Calculated properties

compound, case, theory, remark, "200 °C forward rate constant, log10(k/s⁻¹)", "300 °C forward rate constant, log10(k/s⁻¹)", "400 °C forward rate constant, log10(k/s⁻¹)"
reaction Rh(EtCp)(cod)* → Rh(EtCp)* + cod* on Rh(111) precovered with 1.3 (EtCp) per nm², "1.57 nm² cell, cod: 1,5-cyclooctadiene", harmonic transition-state theory on RPBE//rev-vdW-DF2, "DFT didn't follow the whole path; may be too fast, as any rise to the separated fragments isn't counted; the reactant is unbound in this method, so this means little", -7.3, -3.6, -1.1